First-principles data

Within HSE06 hybrid DFT, W on Ga's site in beta-Ga2O3 [C2/m] (charge +2, spin 1/2, on the Ga site with 6 O at a mean 2.00 Å, about Cs symmetry, nucleus: Ga with 4 O at 1.82 to 1.89 Å, 3.38 Å from the atom with the most spin, mean of 2 alike) is found to have a ⁶⁹Ga nuclear quadrupole coupling eQV_zz/h of 25.2 MHz, a nuclear quadrupole coupling asymmetry η of 0.11, a N↑ − N↓ in the atom's Voronoi cell of 0.007 electrons, an integrated s spin density inside the atomic PAW sphere of 0.004 electrons, a PAW-sphere p spin population of the atom of 0.005 electrons and an atomic d spin population ρd (PAW sphere) of 0.001 electrons.